First-principles data

When Sb-doped In2O3 (Ia-3, 9.5×10²⁰ cm⁻³, 3.12% of In sites substituted) (periodic array of neutral dopants, site beside 6 O, at the undoped r2SCAN lattice, site symmetry -3) is calculated with DFT-r2SCAN (remark: not checked against measurements; another form is close in energy, and other methods may prefer it), the average distance from Sb to its nearest neighbors is 2.057 Å, the Sb displacement from the substitutional site is 0.00 Å, the mean nearest-neighbour distance at the substitution site in the pristine host is 2.183 Å, the average linear lattice strain if the cell were allowed to relax is 0.230 %, the Δa/a per unit doping concentration is 2.41 Å3 and the calculated bandgap shift caused solely by the dopants' lattice strain is -0.039 eV.